DFT (r2SCAN) gives Sb_Ga in hexagonal V₂GaC [P6₃/mmc, #194] (1 in every 8 substituted) an energy of substitution of 0.94 eV.